DFT results

Calculations on the reaction Si-CH3 + HBr → Si-Br + CH4 of one molecule with one Si-CH3 bond in hydrogenated amorphous silicon carbonitride (SiCN:H) with 39% H (modelled as Si36N22C28H54) (at one 1.87 Å bond picked for a low product, with the attacked Si bonded to 2 N and 2 C, and the leaving C to 3 H and 1 Si at angles of 110°, 111° and 113° to the bond) with PBE0-D3(BJ) on r²SCAN+rVV10 geometries (remark: not checked against measurements; the glass is a bond-switching model) yield an energy of the molecule beside the bond before it reacts (relative to the free gas and the empty glass) of 0.16 eV.